DFT results

| crystal | symmetry | functional | remark | ΔEf [eV per atom] |
|---|---|---|---|---|
| Nb2WMo2S10 | Cm | vdW-DF2 | doubtful: it includes the strain energy of another functional's geometry | -1.02 |
| Pb2SnSTeSe | Cmcm | r2SCAN | - | -0.47 |
| Y8Ag2Ga | C2/m | PBEsol | - | -0.24 |
| BeTlSbCl6 | P3 | r²SCAN+rVV10 | - | -1.28 |
| PoSe3 | Im-3m | r²SCAN+SOC | doubtful: it includes the strain energy of another functional's geometry | 0.17 |
| Si2As2O | Cmc21 | LAK | - | -0.73 |
| La2Zn2SiGe | C2221 | MACE-MPA-0 (machine-learned potential) | - | -0.65 |
| Ta2CN | P-6m2 | r2SCAN | - | -0.85 |
| MgZn5SSe5 | Pm | SevenNet-l3i5+D3(BJ) (machine-learned potential) | - | -0.79 |
| B2NP | R3m | HSE06 | doubtful: it includes the strain energy of another functional's geometry | -0.35 |
| Ba3Pd3Cu | C2/m | PBEsol | - | -0.39 |
| Zr3PdNiCuAl3 | P-6 | BEEF-vdW | - | -0.59 |